Calculated properties

Compound & System & Theory & Remark & Result \\
\hline
the reaction CH3C* + O* → CH2C* + OH* on Ru(0001) & - & RPBE//rev-vdW-DF2 & - & activation energy Ea (reference: reactants adsorbed separately) 1.71 eV \\
reaction BH₃* + F* → BH₂* + HF* on Mo(110) precovered with 7.1 F per nm² & 1.12 nm² of surface per periodic cell & r2SCAN+rVV10//rev-vdW-DF2 & the same calculation in rev-vdW-DF2 missed its lab check on clean surfaces' barriers; the layer rearranges into a higher form than its reference, and a lower one may exist & activation energy Ea (reference: reactants adsorbed separately) 1.62 eV; transition-state destabilisation relative to the clean surface, both energies referenced to the gas (positive = less stable) 0.34 eV \\